Crystal & Symmetry & System & Functional & Remark & Result \\
\hline
beta-BiI & C2/m & +3% uniaxial strain along [100], other dimensions held & PBE+D3(BJ) & - & strain-induced change in total energy 2.252 meV atom⁻¹; uniaxial stress (+ tensile, − compressive) 0.583 GPa \\
ordered Sc$_{0.5}$Al$_{0.5}$N & P4/mmm & -2% biaxial strain in the (110) plane & PET-OMat-S (machine-learned potential) & - & strain-induced change in total energy 12.03 meV atom⁻¹; average in-plane normal stress (+ tensile, − compressive) -9.853 GPa \\
ordered ZnS$_{0.5}$Te$_{0.5}$ & P3m1 & -1.5% biaxial strain in the (11-20) plane & Stillinger-Weber (force field) & - & strain-induced change in total energy 5.026 meV atom⁻¹; average in-plane normal stress (+ tensile, − compressive) -2.203 GPa \\
Ge$_{11}$Si & Cm & -0.5% biaxial strain in the (010) plane & Tersoff (force field) & - & strain-induced change in total energy 0.604 meV atom⁻¹; average in-plane normal stress (+ tensile, − compressive) -0.894 GPa \\
2H-SnS$_2$ & - & -0.8% biaxial strain in the (0001) plane & LDA & - & strain-induced change in total energy 1.356 meV atom⁻¹; average in-plane normal stress (+ tensile, − compressive) -1.284 GPa \\
TiRh & P4/mmm & +3.6% biaxial strain in the (001) plane, other dimensions held & SevenNet-0 (machine-learned potential) & - & strain-induced change in total energy 38.63 meV atom⁻¹; average in-plane normal stress (+ tensile, − compressive) 10.95 GPa \\
laffittite (AgHgAsS$_3$) & - & -0.8% biaxial strain in the (010) plane & PBE & - & strain-induced change in total energy 0.564 meV atom⁻¹; average in-plane normal stress (+ tensile, − compressive) -0.426 GPa \\
B2 HfRu & Pm$\bar{3}$m & -3% biaxial strain in the (110) plane, other dimensions held & MACE-MPA-0 (machine-learned potential) & - & strain-induced change in total energy 46.31 meV atom⁻¹; average in-plane normal stress (+ tensile, − compressive) -15.61 GPa \\
V$_5$B$_2$Si T2 phase & - & +2% biaxial strain in the (001) plane, other dimensions held & PET-OMat-S (machine-learned potential) & - & strain-induced change in total energy 14.77 meV atom⁻¹; average in-plane normal stress (+ tensile, − compressive) 10.12 GPa \\
AcN & P6$_3$mc & +1.5% biaxial strain in the (0001) plane, other dimensions held & PET-OMat-S (machine-learned potential) & - & strain-induced change in total energy 6.068 meV atom⁻¹; average in-plane normal stress (+ tensile, − compressive) 2.506 GPa \\
InGa6As7 & R3m & -1.6% biaxial strain in the (11-20) plane & PBEsol & - & strain-induced change in total energy 5.633 meV atom⁻¹; average in-plane normal stress (+ tensile, − compressive) -2.352 GPa \\
BaSnGe$_3$O$_9$ & P$\bar{6}$c2 & +2.4% biaxial strain in the (10-10) plane & PBEsol & - & strain-induced change in total energy 8.475 meV atom⁻¹; average in-plane normal stress (+ tensile, − compressive) 3.852 GPa \\
gamma-InSe & R3m & +1.6% uniaxial strain along [11-20] & PET-OMat-S+D3(BJ) (machine-learned potential) & - & strain-induced change in total energy 1.201 meV atom⁻¹; uniaxial stress (+ tensile, − compressive) 0.817 GPa \\
GaS & - & isolated sheet, +3% biaxial strain in its plane & rev-vdW-DF2 & doubtful: the cell isn't fully relaxed & strain-induced change in total energy 15.11 meV atom⁻¹; average in-plane stress σ$_{2D}$ (+ tensile, − compressive) 2.659 N/m \\
beta-quartz SiO$_2$ & - & +2.4% biaxial strain in the (10-10) plane & SevenNet-0 (machine-learned potential) & - & strain-induced change in total energy 10.31 meV atom⁻¹; average in-plane normal stress (+ tensile, − compressive) 4.894 GPa \\
ordered Sb$_2$Se$_{0.5}$Te$_{2.5}$ & P1 & +1% biaxial strain in the (010) plane & SevenNet-0+D3(BJ) (machine-learned potential) & - & strain-induced change in total energy 0.752 meV atom⁻¹; average in-plane normal stress (+ tensile, − compressive) 0.375 GPa \\
Ga$_3$V$_3$N$_8$ & Pm & +3% uniaxial strain along [001], other dimensions held & PBEsol & - & strain-induced change in total energy 5.416 meV atom⁻¹; uniaxial stress (+ tensile, − compressive) 5.228 GPa \\
Ti$_5$Sn$_3$ & P6$_3$/mcm & +1.2% biaxial strain in the (0001) plane & PET-OMat-S (machine-learned potential) & - & strain-induced change in total energy 4.236 meV atom⁻¹; average in-plane normal stress (+ tensile, − compressive) 2.863 GPa \\
AuCuSn$_2$ & Imm2 & -1.5% uniaxial strain along [010], other dimensions held & MACE-MPA-0 (machine-learned potential) & - & strain-induced change in total energy 2.005 meV atom⁻¹; uniaxial stress (+ tensile, − compressive) -2.038 GPa \\
PdNi$_6$ & Immm & +1.6% biaxial strain in the (010) plane, other dimensions held & MEAM (force field) & - & strain-induced change in total energy 7.208 meV atom⁻¹; average in-plane normal stress (+ tensile, − compressive) 5.980 GPa \\
Sn4S3Se & Cmmm & +1.5% biaxial strain in the (001) plane & LDA & - & strain-induced change in total energy 3.866 meV atom⁻¹; average in-plane normal stress (+ tensile, − compressive) 1.704 GPa \\
wurtzite CdS & - & -1% biaxial strain in the (10-10) plane & PBEsol & - & strain-induced change in total energy 1.435 meV atom⁻¹; average in-plane normal stress (+ tensile, − compressive) -0.796 GPa \\
tetragonal SrTiO$_3$ & - & +1% uniaxial strain along [001] & LDA & - & strain-induced change in total energy 1.052 meV atom⁻¹; uniaxial stress (+ tensile, − compressive) 2.875 GPa \\
WS$_2$ & P6$_3$/mmc & +1.5% uniaxial strain along [1-100] & PET-OMat-S+D3(BJ) (machine-learned potential) & - & strain-induced change in total energy 2.616 meV atom⁻¹; uniaxial stress (+ tensile, − compressive) 3.171 GPa \\